gaseous Hf(NH2)2F2 / ωB97X-D3(BJ) / dipole moment: 2.69 D
gaseous Mo(N(CH3)2)3I / ωB97X-D3(BJ) / dipole moment: 4.37 D
gaseous Hf(CH3O)2(CH3)2 / ωB97X-D3(BJ) / dipole moment: 2.13 D
gaseous MoH(OC6H5)(MeCp)(CO)(NO) / ωB97X-D3(BJ) / dipole moment: 4.55 D
gaseous BMe2(NC4H8), name: dimethyl(pyrrolidino)borane / ωB97M-V without VV10//ωB97X-D3(BJ) / dipole moment: 1.69 D
gaseous CoCp(chd), name: (1,3-cyclohexadiene)(cyclopentadienyl)cobalt / ωB97M-V without VV10//ωB97X-D3(BJ) / dipole moment: 0.46 D
gaseous SbH(N(CH3)2)2 / ωB97X-D3(BJ) / dipole moment: 0.92 D
pair of neutral Lu and Hg atoms in vacuum, lowest electronic state found, positive when Hg carries the partial positive charge / scalar-relativistic r2SCAN / dipole moment (0.45 Å apart): -1.45 D / dipole moment (0.5 Å apart): -1.27 D / dipole moment (0.6 Å apart): -4.39 D / dipole moment (0.7 Å apart): -5.49 D / dipole moment (0.8 Å apart): -6.08 D / dipole moment (0.9 Å apart): -5.78 D
gaseous Fe(C16H23Si)2 (C16H23Si has SMILES CC(C)(C)c1c[c-]([Si](C)(C)C)c2ccccc12), from the crystal with space group P21/c, 4 formula units per primitive cell, an ordered model of a disordered crystal / rev-vdW-DF2 / dipole moment: 0.28 D / mean Fe-C bond length: 2.084 Å
gaseous Hf(SiHClF)F3 / ωB97X-D3(BJ) / dipole moment: 1.69 D
gaseous Cr(C7H5F3)(CO)3 (C7H5F3 has SMILES FC(F)(F)c1ccccc1), from the crystal with space group P21/c, Z = 4 per primitive cell / rev-vdW-DF2 (remark: a free molecule wasn't fully relaxed) / dipole moment: 5.42 D / mean Cr-C bond length: 2.079 Å
gaseous Mo(CH3O)3Cl / ωB97X-D3(BJ) / dipole moment: 0.29 D
gaseous Zn(NH2)2 / ωB97X-D3(BJ) / dipole moment: 1.09 D
gaseous NiCl2(CO)3 / ωB97X-D3(BJ) / dipole moment: 3.11 D
gaseous Y(CH3O)Cp2 / ωB97X-D3(BJ) / dipole moment: 0.24 D
gaseous HfC10H27N3Si, the monomer of Hf2(C6H15NSi)2(NMe2)4 (C6H15NSi has SMILES CC[Si]([N-2])(CC)CC), from the crystal with space group P21/c, 2 formula units per primitive cell, hypothetical packing copied from the Ti analogue / rev-vdW-DF2 / dipole moment: 4.80 D / lowest harmonic wavenumber: 11 cm-1
gaseous Sr(C2H12B2N)2(dme) (C2H12B2N has SMILES [BH3-][N+]([BH3-])(C)C), from the P-1 crystal, 4 f.u. per primitive cell, hypothetical, assumed isostructural with the Ca analogue / rev-vdW-DF2 / dipole moment: 6.19 D / mean Sr-O bond length: 2.600 Å / mean Sr-B bond length: 2.895 Å
gaseous Gd(C9H15O2)3(phen) (C9H15O2 has SMILES CC(C)C(=O)C=C([O-])C(C)C), from the P21/c crystal, 4 f.u. per primitive cell, hypothetical, assumed isostructural with the Dy analogue / rev-vdW-DF2 / dipole moment: 6.36 D / mean Gd-O bond length: 2.336 Å / mean Gd-N bond length: 2.598 Å